hexagonal ZrB₂ (P6/mmm, #191), aluminum diffusion by exchange with a vacancy, substituting for Zr, as a complex with a vacant Zr site / optB86b-vdW on r2SCAN geometries (remark: not checked against measurements; activation energies built on it missed their lab check) / migration barrier (within the (001) plane): 4.91 eV / upper bound on the migration barrier (in all three dimensions): 8.25 eV / top of the highest hop in which the guest moves (above the lowest guest-vacancy pair): 1.00 eV
one lead atom on free-standing monolayer 1H-WS₂ with a vacancy of one tungsten and three of its sulfur neighbours (cut from the upper face), at the first-order saddle point of the penetration path / r2SCAN+rVV10 / deformation energy of the sheet: 2.77 eV
reaction Ta((CH3)3CN)* → TaN* + CH3C(CH3)CH3* on N-terminated ε-TaN(10-11) / harmonic transition-state theory on RPBE//rev-vdW-DF2 (remark: a lower path, on which other bonds change too, may exist; the barrier may be too low, as DFT didn't follow the whole path) / log10 of the forward rate constant in s⁻¹ (200 °C): 3.7 / log10 of the forward rate constant in s⁻¹ (300 °C): 5.4 / log10 of the forward rate constant in s⁻¹ (400 °C): 6.6 / log10 of the backward rate constant in s⁻¹ (300 °C, per site at unit coverages): -0.8
rearranged model of OH-containing a-SiO₂ with HCl adsorbed at an areal density of 0.7 nm⁻², removal of one surface atom as H2O(g), lateral cell area of 1.45 nm² / rev-vdW-DF2//r2SCAN+rVV10 (remark: not checked against measurements; an upper bound; one patch of a glass that a learned potential made) / removal energy (at the easiest site found, with any ligands taken from the surface): 0.65 eV
Zr(NMe2)4 adsorbed on amorphous Al2O3 with 7.2 OH per nm², intact molecule, surface coverage 0.45 nm^-2 / r2SCAN+rVV10 (remark: one small patch, and a learned potential made the glass; the surface is metastable, as it has a lower form; at best metastable, as a reacted form is lower in r2SCAN+rVV10) / shortest bond from adsorbate Zr to surface O: 2.55 Å / shortest bond from adsorbate N to surface Al: 1.95 Å / shortest hydrogen bond (O-H···N, from the surface's H to the acceptor): 2.04 Å / largest change in Zr-N bond length on adsorption: 0.262 Å / largest change in C-N bond length on adsorption: 0.024 Å
[Ru(HO₂)₃(H₂O)₃](aq), octahedral, doublet, ligand bound by 3 O, protonated at O ×3; ligand, in any protonation state: peroxide / B3LYP-D4/C-PCM with no outer waters / highest harmonic wavenumber: 3803 cm-1
amorphous indium gallium zinc oxide with an atomic ratio of In:Ga:Zn = 1:1:4, O atom (bonded to 2 In, 1 Ga and 1 Zn; 2.98 Å from the defect) at an O vacancy holding one H (charge +1; as H on metal; the missing O was bonded to 1 In and 3 Zn; nearest metals Zn at 1.9 Å, Zn at 1.9 Å, Zn at 1.9 Å, In at 2.4 Å and Zn at 3.4 Å) / r²SCAN (remark: such values missed their lab check; a learned potential made the glass) / quadrupole coupling C_Q of ¹⁷O: 2.14 MHz / field-gradient asymmetry η: 0.86
oxygen vacancy near the a-HfO₂/a-InGa₃Zn₂O₈ interface, 1.7 Å into the amorphous InGa3Zn2O8 from interface 2, total charge +1, reaction: H in the O vacancy → the vacancy + H on a nearby anion / r²SCAN (remark: one path at one site in one model; only H's modes are counted; not checked against measurements) / zero-point correction to the forward barrier (with hydrogen): -0.057 eV / zero-point correction to the forward barrier (with deuterium): -0.040 eV / zero-point correction to the reverse barrier (with hydrogen): -0.183 eV / zero-point correction to the reverse barrier (with deuterium): -0.129 eV / zero-point correction to the reaction energy (with hydrogen): 0.126 eV / zero-point correction to the reaction energy (with deuterium): 0.089 eV
V_O in a-InGaZnO₄ / HISS (remark: a learned potential made the glass; not checked against measurements) / standard deviation over samples of the long-range migration barrier from the deepest site (charge +2): 0.21 eV
the reaction CH3CCH2* → CH3CCH* + H* on Si-terminated C54-TiSi2(111) / rev-vdW-DF2 (remark: not checked against measurements) / reaction energy (each species adsorbed separately): -0.06 eV
gaseous CCl2BrI⁺, doublet, cation of: bromodichloroiodomethane / ωB97X-D3(BJ) (remark: the ion is at best metastable) / Hirshfeld charge on the C atom: 0.01 e / Hirshfeld charge on each Cl atom: 0.11 e / Hirshfeld charge on the Br atom: 0.27 e / Hirshfeld charge on the I atom: 0.50 e / Hirshfeld spin population on the C atom: 0.02 / Hirshfeld spin population on each Cl atom: 0.00
the aqueous cleavage of the Si-O bond of Si(NH2)2(OH)-OSiH3 (a cluster model of silicon oxynitride) by water (helped by H3PO4), 3 further explicit waters, etchant at 1 mol/L, associative path / LC-ωPBE-D3(BJ)/SMD//B3LYP-D4 (remark: this method missed its lab check; in ωB97M-V/SMD it lies below a neighboring minimum, so is no barrier from that side) / Gibbs energy of the fourth transition state relative to the separated reactants (H transfer, 25 °C): -63.5 kJ/mol / Gibbs energy of the seventh transition state relative to the separated reactants (H transfer, 25 °C): -39.0 kJ/mol / Gibbs energy of the eighth transition state relative to the separated reactants (H transfer, 25 °C): -32.6 kJ/mol
Mo(NH)(CO) adsorbed on Mo/N-terminated β-Mo2N(001) / rev-vdW-DF2 / C-O bond length within the adsorbate: 1.25 Å / Mo-N bond length within the adsorbate: 2.11 Å / N-H bond length within the adsorbate: 1.02 Å
cyclo[C(CHC)CHCHCHCHCH]* → cyclo[C(CHC)CHCCHCHCH]* + H* on Ru(101̄1) / rev-vdW-DF2 (remark: not checked against measurements) / reaction energy (each species adsorbed separately): 0.23 eV
β-Si₃N₄(0001) (6.0 NH₂/nm², 6.0 NH/nm²), Ti atom (bonded to 4 O, and to N of the surface) of intact adsorbed Ti(OiPr)4, surface concentration Γ = 0.67 nm⁻² / r2SCAN+rVV10 / shortest bond length Ti-O: 1.83 Å / longest bond length Ti-O: 1.86 Å / bond length Ti-N (to the surface): 2.39 Å / height above the adsorbate-free surface's top heavy atom: 2.4 Å
isolated Ar⁰–Ag⁰ atom pair, different orbitals for different spins, lowest state found / scalar-relativistic r2SCAN / net number of unpaired spins (0.6 Å apart): 1 / net number of unpaired spins (0.7 Å apart): 1 / net number of unpaired spins (0.8 Å apart): 1 / net number of unpaired spins (0.9 Å apart): 1 / net number of unpaired spins (1 Å apart): 1 / net number of unpaired spins (1.1 Å apart): 1